Simulation summary

Within GGA-PBEsol, monoclinic Ti5Ni2PdSi8 [No. 6] is found to have a V/N of 14 Å3/atom.

Within rVV10, an Al_Mo center (site 1 of 3) in trigonal WMo3Se2Te6 [No. 156] (doped with 11.1% aluminum) is found to have an a-axis length of 3.555 Å, a lattice parameter c of 27.97 Å, an average of the 6 shortest interatomic distances from the doping site of 2.794 Å and a ΔV/V (per-atom volumes) of 1.115 %.

Within GGA-PBEsol, the (010) surface of orthorhombic HfTaNbC3 [No. 44] (t_film = 4.5 Å) is found to have an average nearest-neighbor distance of 2.158 Å, a vertical distance between the film's topmost and bottommost nuclei of 2.298 Å and a minimum interatomic distance of 2.104 Å.

The (110) surface of tetragonal Mg2SSe [No. 123] (t_film = 10.6 Å) was studied in r²SCAN+rVV10, where its ionization potential (IP) equals 5.8 eV.

Within HSE06@PBE, a 2D sheet of monoclinic In2TeSe [No. 8] (2-layer-thick film) is found to have a calculated lowest direct bandgap of 1.565 eV.

A neutral V_Al center in tetragonal Al2AsSb [No. 115] (32-atom supercell, referenced to the pure elements) was studied in SevenNet-0 (machine-learned potential), where its defect formation energy equals 1.4 eV.

A Ga_Ge center (site 2 of 4) in tetragonal Ge3C [No. 115] (doped with 8.33% gallium) was studied in GGA-PBEsol, where its mean density of states in a window of roughly ±0.4 eV centred on EF equals 0.125 states/eV per atom.

Within r²SCAN+rVV10, the (11-20) surface of rhombohedral gallium(III) sulfide [No. 148] (t_film = 6.2 Å) (remark: doubtful: the cells may differ in a second way, such as a distortion that only some of them made, so their differences needn't come from the stated change) is found to have an EA of 4.1 eV.

A (11-20) film of CaAlSi (about 10 Å thick (on the ordered crystal's own axes), with Sr for the outermost Ca) was studied in r²SCAN, where its work function Φ equals 3.7 eV.

Within DFT-LDA, 1T-platinum diselenide (+2.4% biaxial strain in the (0001) plane) is found to have a mean density of states in a window of roughly ±0.4 eV centred on EF of 0.287 states/eV per atom.

orthorhombic Fe3CoPdNi [No. 38] was studied in GGA-PBE, where its V/N equals 12 Å3/atom.

trigonal NbMoW [No. 164] was studied in PET-MAD-S 1.6 (machine-learned potential), where its V/N equals 17 Å3/atom.

The (11-20) surface of trigonal BAlN2 [No. 156] (t_film = 7.1 Å) was studied in GGA-PBEsol, where its average nearest-neighbor distance equals 1.593 Å, its vertical distance between the film's topmost and bottommost nuclei equals 6.006 Å and its minimum interatomic distance equals 1.437 Å.

Within GGA-PBEsol, L12 Au3Ni is found to have an average Fermi velocity of 4.714 10⁵ m/s.

Within DFT-LDA, monoclinic RbLi2CaSe4 [No. 8] is found to have an a-axis length of 5.569 Å, a unit cell dimension b of 5.569 Å and a lattice parameter c of 11.61 Å.

Within GGA-PBE, the (11-20) surface of hexagonal NiMoP2 [No. 194] (t_film = 8.3 Å) is found to have a mean density of states in a window of roughly ±0.2 eV centred on EF of 0.565 states/eV per atom.